Computed values

r²SCAN+U run on radium chromium vanadium oxide RaCr₂VO₆ (Cmc2₁) finished: largest atomic magnetic moment = 2.39 μB, spontaneous magnetization = 0.00 T, magnetic energy difference ΔE = E_other − E_FM (lowest-energy other order) = -20 meV per magnetic atom
Meep, on r²SCAN with the gap of HSE06 run on SrHg3Ti4O12 (R-3) finished: flat-lens zone efficiency η under 633 nm illumination = 60 %